1. B4AlP3As2 (space group Imm2): r2SCAN meta-GGA longitudinal sound velocity vl (polycrystalline) 8.844 km/s, transverse elastic wave velocity in the polycrystal 5.575 km/s, elastic Debye temperature θD 756.4 K
2. A15 Ta3Au: EAM (force field) longitudinal sound velocity vl (polycrystalline) 3.884 km/s, transverse elastic wave velocity in the polycrystal 1.756 km/s, elastic Debye temperature θD 221.1 K
3. Pt3Ni3Zn2 intermetallic (space group #47): DFT (PBEsol) longitudinal sound velocity vl (polycrystalline) 4.693 km/s, transverse elastic wave velocity in the polycrystal 2.292 km/s, elastic Debye temperature θD 327.4 K
4. strontium titanium niobium oxide (Sr2TiNbO6) (space group #225): PET-OMat-S (machine-learned potential) longitudinal sound velocity vl (polycrystalline) 7.346 km/s, transverse elastic wave velocity in the polycrystal 4.101 km/s, elastic Debye temperature θD 578.3 K
5. cobalt oxide (Co2O3) (space group #206): SevenNet-0 (machine-learned potential) longitudinal sound velocity vl (polycrystalline) 3.870 km/s, transverse elastic wave velocity in the polycrystal 1.961 km/s, elastic Debye temperature θD 310.6 K
6. iron indium silicide (Fe2InSi) (space group #123), at the lattice parameters of Fe2AlSi: DFT (PBEsol) longitudinal sound velocity vl (polycrystalline) 7.636 km/s, transverse elastic wave velocity in the polycrystal 3.995 km/s, elastic Debye temperature θD 602.6 K
7. cubic Mg2Ge: DFT (PBEsol) longitudinal sound velocity vl (polycrystalline) 5.947 km/s, transverse elastic wave velocity in the polycrystal 3.721 km/s, elastic Debye temperature θD 439.3 K [experimental value: Debye temperature = 363 K (300 K)]
8. PtSbSe (space group #198): PET-OMAD-S (machine-learned potential) longitudinal sound velocity vl (polycrystalline) 3.776 km/s, transverse elastic wave velocity in the polycrystal 1.811 km/s, elastic Debye temperature θD 219.2 K
9. Na3P (space group Pm-3m): MACE-MPA-0 (machine-learned potential) longitudinal sound velocity vl (polycrystalline) 4.895 km/s, transverse elastic wave velocity in the polycrystal 2.781 km/s, elastic Debye temperature θD 266.9 K
10. beryllium iron germanide (Be4FeGe) (space group #216): DFT (PBEsol) longitudinal sound velocity vl (polycrystalline) 7.291 km/s, transverse elastic wave velocity in the polycrystal 4.178 km/s, elastic Debye temperature θD 669.4 K
11. Zn2SiSe4 (space group #227): DFT-LDA longitudinal sound velocity vl (polycrystalline) 4.629 km/s, transverse elastic wave velocity in the polycrystal 2.181 km/s, elastic Debye temperature θD 268.2 K
12. Fe2PtNiN (space group P4/mmm): r2SCAN meta-GGA longitudinal sound velocity vl (polycrystalline) 5.285 km/s, transverse elastic wave velocity in the polycrystal 2.486 km/s, elastic Debye temperature θD 371.7 K